According to r2SCAN, a Ga atom (with a share of the trapped electrons; neighbours O at 1.92, 1.95 and 1.96 Å; H at 2.03 Å; nearest metal Ga at 2.38 Å; 1.36 Å from the defect) at an O vacancy holding one H (charge -1; as H on metal; the missing O was bonded to 3 Ga; nearest metals Ga at 1.4 Å, Ga at 1.9 Å, Ga at 2.0 Å, Ga at 3.2 Å and Ga at 3.5 Å) in amorphous In-Ga mixed oxide with a molar In-to-Ga ratio of 1:5 (remark: a learned potential made the glass; metals trap two of the electrons, and in HSE06 such forms are almost never as stable as charge +1) has an increase in s-electron count within the atomic sphere relative to the same atom without the defect of 0.12.
According to r2SCAN, a Ga atom (with a share of the trapped electrons; neighbours O at 1.84, 1.88 and 1.88 Å; nearest metal In at 2.51 Å; 3.6 Å from the defect) at interstitial H (charge -1; as a hydroxyl; nearest metals Zn at 2.3 Å, Zn at 2.4 Å, In at 2.6 Å, Ga at 2.6 Å and Ga at 2.7 Å) in amorphous In-Ga-Zn oxide (In:Ga:Zn = 2:3:1) (remark: a learned potential made the glass; metals trap two of the electrons, and in HSE06 such forms are almost never as stable as charge +1; includes a lasting rearrangement of the glass) has an increase in s-electron count within the atomic sphere relative to the same atom without the defect of 0.07.
According to r2SCAN, an In atom (with a share of the trapped electrons; neighbours O at 2.11, 2.15, 2.26 and 2.31 Å; nearest metal In at 2.86 Å; 4.88 Å from the defect) at interstitial H (charge -1; as a hydroxyl; nearest metals Zn at 2.2 Å, Zn at 2.2 Å, Zn at 2.6 Å, In at 2.7 Å and In at 2.9 Å) in amorphous In-Zn mixed oxide with a molar In-to-Zn ratio of 1:2 (remark: a learned potential made the glass; it may ionize in a larger cell; metals trap two of the electrons, and in HSE06 such forms are almost never as stable as charge +1) has an increase in s-electron count within the atomic sphere relative to the same atom without the defect of 0.13.
According to r2SCAN, an In atom (with a share of the trapped electrons; neighbours O at 2.09, 2.16, 2.23 and 2.49 Å; nearest metal In at 2.75 Å; 3.03 Å from the defect) at interstitial H (charge -1; as a hydroxyl; nearest metals Zn at 2.3 Å, Zn at 2.4 Å, In at 3.0 Å, Ga at 3.0 Å and In at 3.0 Å) in a-InGaZnO₄ (cooling rate 270 K/ps) (remark: a learned potential made the glass; metals trap two of the electrons, and in HSE06 such forms are almost never as stable as charge +1) has an increase in s-electron count within the atomic sphere relative to the same atom without the defect of 0.08.